Computed values

With r²SCAN+SOC, we obtain for a neutral N vacancy defect (VN) (next to 2 Al) in ordered In0.4Al0.6N (C2, No. 5) (30-atom cell, chemical potentials of the pure elements) (remark: doubtful: it includes the strain energy of another functional's geometry) a formation energy of 3.83 eV.
Calculations on a neutral O vacancy (5-fold site) in CaH2O2 (P21/c) (40-atom cell, from the pure elements) with SevenNet-l3i5 (machine-learned potential) yield a formation energy of 4.18 eV.
With DFT (r2SCAN), we obtain for a neutral Cr-on-Fe antisite (next to 1 Cr, 3 Fe and 8 Ni) in CrFe5Ni6 (C2/m) (24-atom cell, from the pure elements) (remark: doubtful) a formation energy of 0.15 eV.
Calculations on a neutral Cu vacancy in Hf4CuGa (P4/mcc) (24-atom cell, from the pure elements) with hybrid DFT (HSE06) (remark: doubtful: it includes the strain energy of another functional's geometry) yield a formation energy of 1.01 eV.